According to LDA, a (010)-oriented Ni$_{3}$Y$_{2}$B$_{6}$ surface [Cmmm] (8.6 Å thick) (remark: doubtful: it includes the strain energy of another functional's geometry) has a γ$_{surf}$ of 3.05 J/m². At the PBEsol level, a (001)-oriented ThPo$_{2}$Br$_{2}$ surface [C2/m] (13.5 Å thick) shows a γ$_{surf}$ of 0.08 J/m². According to HSE06, a (001)-oriented CaSr$_{8}$ surface [I4/mmm] (8.8 Å thick) (remark: doubtful: it includes the strain energy of another functional's geometry) has a γ$_{surf}$ of 0.35 J/m². At the PET-OMat-S (machine-learned potential) level, a (010)-oriented CuAuBa$_{2}$ surface [Amm2] (9.1 Å thick) shows a γ$_{surf}$ of 0.40 J/m².